* reaction Ru(C2H5)Cp(CO)2* + H* → RuCp(CO)2* + C2H6* on Ru(10-15): rev-vdW-DF2 (remark: this method puts whole depositions too far uphill) reaction energy for separately adsorbed reactants and products -1.38 eV
* 5-layer stack of BN in Ab Bc Ca Bc Ca stacking, sites lettered from the bottom, anions in capitals: r2SCAN+rVV10 (remark: not checked against measurements) average electrostatic potential at the atoms of layer 2 relative to those of layer 1 (layers numbered from the bottom) 143.2 mV, electron transfer into layer 2 from the underlying layer 1 -3.27 ×10¹² cm⁻², average electrostatic potential at the atoms of layer 3 relative to those of layer 2 (layers numbered from the bottom) 121.8 mV, electron transfer into layer 3 from the underlying layer 2 -3.23 ×10¹² cm⁻², average electrostatic potential at the atoms of layer 4 relative to those of layer 3 (layers numbered from the bottom) -118.3 mV, electron transfer into layer 4 from the underlying layer 3 3.28 ×10¹² cm⁻²
* AlSb in F-43m, perfect screw dislocation, Burgers vector 1/2⟨110⟩, line along ⟨110⟩, core structure: glide set, reconstructed with a double period, dipole array with cores 21 Å apart: DFT-r2SCAN (remark: the same calculation in HSE06 missed its lab check) highest occupied level relative to the bulk VBM (bulk band gap 1.52 eV) 0.19 eV, lowest unoccupied state above the bulk valence band maximum, for a bulk band gap of 1.52 eV 0.94 eV
* In-Ga-O in the amorphous phase (In:Ga at. ratio 1:5), hydroxyl's O at interstitial H (charge +1): r2SCAN ΔSCF (remark: a learned potential made the glass; some sites include a lasting rearrangement of the glass) O 1s binding energy shift scatter (1σ, 8 sites) 0.23 eV
* the reaction Ir(C2H4)2(Cp)* → Ir(cyclo[CCHCHCHCH])(C2H4)2* + H* on Ir(111): RPBE//rev-vdW-DF2 (remark: the barrier may be too low, as DFT didn't follow the whole path; no saddle, as the path falls straight to the products; the reactant is unbound in this method, so this means little) energy barrier of the proposed pathway from the adsorbed reactant 0.35 eV
* second transition state in the aqueous oxidation of the Si-Si bond of Si(OSiH3)2(SiH3)-SiH3 (a cluster model of silicon under its native oxide) by HO2⁻, 3 further explicit waters, etchant at 1 mol/L, multistep oxidation; at this point: Si-O forms, Si-Si breaks and O-O breaks: ωB97M-V/SMD//B3LYP-D4 WBI(Si–Si_leaving) 0.64, intrinsic atomic orbital (IAO) charge on the Si center 1.23 e, intrinsic atomic orbital (IAO) charge of the departing silicon 0.22 e
* dissociation of adsorbed PH$_2$ into adsorbed PH and H on the Ni/Si-terminated NiSi(111) surface: rev-vdW-DF2 (remark: this method missed its lab check; the surface itself rearranges) intrinsic activation energy of the surface step, from the adsorbed reactant 0.27 eV
* gaseous WSCl, name: chlorosulfidotungsten: ωB97X-D3(BJ) W–S distance 2.102 Å, W–Cl distance 2.284 Å, bond angle ∠(Cl–W–S) 145 °